When rhombohedral Li1 O6 Sc1 Sn2 (space group R3, #146) (under uniaxial strain of +2.4% in the [0001] direction) is calculated with r²SCAN (remark: without LO-TO splitting), the top optical phonon is 691 cm⁻¹.

When rhombohedral Ag1 Ga1 Zn2 (space group R3m, #160) is calculated with r²SCAN, the lowest optical phonon at the zone centre (negative if imaginary) is 55.86 cm⁻¹.

When monoclinic Ga2 Mg1 Se2 Te2 (space group C2, #5) is calculated with r²SCAN, the hole mass (harmonic mean over directions) is 0.360 m_e and the highest zone-centre vibration of the computed cell is 267.4 cm⁻¹.

We ran r2SCAN+rVV10 on monoclinic Pt1 S6 Sn1 Ta1 (space group Cm, #8) and found that its lattice constant a is 18.79 Å, its lattice constant b is 3.536 Å, its lattice constant c is 5.698 Å, its density is 6.030 g/cm³, its mean distance to the nearest neighbour is 2.433 Å and its β of the conventional cell is 90.96 °.

When tetragonal Mg2 Si2 Y1 (space group P4/mmm, #123) (-0.8% equibiaxial strain in (001)) is calculated with WC, the density of states within about 0.2 eV of the Fermi level is 0.370 states/eV per atom, the energy relative to the unstrained cell is 1.433 meV/atom and the mean in-plane stress, positive in tension is -1.273 GPa.

We ran LDA on CaCuTeF (space group P4/nmm) (-0.75% biaxial strain in the (001) plane) and found that its volume is 17.7 Å³ per atom.

When monoclinic Bi1 O2 (space group C2/c, #15) (under uniaxial strain of +2% in the [001] direction) is calculated with HISS, the calculated band gap is 3.18 eV. Measurements on unstrained Bi1 O2 (monoclinic, C2/c) find an optical gap of 2.0 eV (powder, UV-Vis diffuse reflectance).

We ran LDA on tetragonal Ca1 Co2 Sb1 Si1 (space group I4mm, #107) and found that its density of states within about 0.2 eV of the Fermi level is 0.645 states/eV per atom.

We ran MS2 on rhombohedral C1 Hf1 Si1 Sn1 (space group R3m, #160) (lattice fixed to that of GeSiCSn) and found that its density of states within about 0.2 eV of the Fermi level is 0.987 states/eV per atom and its mean Fermi velocity is 2.099 10⁵ m/s.

We ran r2SCAN+D3(BJ) on hexagonal Mo2 S8 V1 W1 (space group P-6m2, #187) and found that its lowest optical phonon at the zone centre (negative if imaginary) is 21.12 cm⁻¹.

We ran HSE06 on tetragonal Ir1 Pt2 Sn1 (space group P4/mmm, #123) and found that its elastic Debye temperature is 313.9 K.

When SrV2O6 (space group C2/m) (+2.4% biaxial strain in the (010) plane) is calculated with PBEsol, the energy relative to the unstrained cell is 4.187 meV/atom.

We ran PBEsol on tetragonal Au2 Co1 Ru1 (space group I-4m2, #119) (lattice fixed to that of RuRhAu₂) and found that its density of states within about 0.2 eV of the Fermi level is 1.017 states/eV per atom, its mean Fermi velocity is 2.748 10⁵ m/s, its spin polarisation near the Fermi level is -35.95 % and its largest spin moment on one atom is 1.895 μB.

We ran PBEsol on rhombohedral Pb3 S4 Sn1 (space group R-3m, #166) (+2.4% equibiaxial strain in (0001)) and found that its volume is 25.7 Å³ per atom.

We ran rev-vdW-DF2 on trigonal As1 Ga1 Ge1 Se1 (space group P3m1, #156) (remark: without LO-TO splitting) and found that its top optical phonon is 300 cm⁻¹.

When orthorhombic Al1 Ti2 (space group Immm, #71) is calculated with PBEsol, the volume is 16.1 Å³ per atom.